GdZnIn (space group P63/mmc, hexagonal) / DFT (r2SCAN) / heat of formation -0.53 eV/atom
orthorhombic-I HfO2 (space group Pbca), (111) surface / DFT (r2SCAN) / surface energy 1.63 J/m²
Lu3Ga5O12 (space group Ia-3d, cubic) / hybrid DFT (HSE06) / total magnetic moment per atom 0.00 μ_B/atom
Y6RuO12 (space group R-3, rhombohedral) / DFT (r2SCAN) / modulus of rigidity 64 GPa / Young's modulus (Y) 168 GPa
ordered Hf0.875Zr0.125O2 (space group Fm-3m, cubic) / r2SCAN0 / cell volume per atom 10.7 A^3/atom
Ca3SbN (space group Pm-3m, cubic) / hybrid DFT (HSE06) / total magnetic moment per atom 0.00 μ_B/atom
Y5AlS4 (space group I4/m, tetragonal) / r2SCAN+rVV10 / cell volume per atom 22.2 A^3/atom
ordered Mg0.5Zn1.5Ga (space group Immm, orthorhombic) / r2SCAN+rVV10 / volumetric mass density 5.99 g/cm³ / energy relative to competing phases 39 meV/atom / cohesive energy Ec 2.20 eV/atom / electronic DOS g(EF) 0.25 per eV per atom
TiSe (space group P-6m2) / r2SCAN+rVV10 / heat of formation -1.32 eV/atom; vs lab value: TiSe (phase not stated): formation enthalpy = -222 kJ/mol, or -1.15 eV/atom (298.15 K, provisional value, uncertainty 42 kJ/mol, phase homogeneity range uncertain, calorimetry)
ordered MgSe0.75S0.25 (space group R3m, rhombohedral), interstitial Na atom (Na_{i}) / the study of a defect (r2SCAN+rVV10, against HSE06's band edges) / ΔHf of the defect at EF = E_VBM + Eg/2 in its most favorable growth limit 0.11 eV / formation energy of the interstitial with the Fermi level at midgap, referenced to the pure element -0.35 eV
Rb2SiAs2 (space group Ibam, orthorhombic) / DFT (r2SCAN) / cell volume per atom 32.5 A^3/atom
Ca2LaGeN (space group P4/mmm, tetragonal), (101) facet / DFT (r2SCAN) / surface energy 0.92 J/m²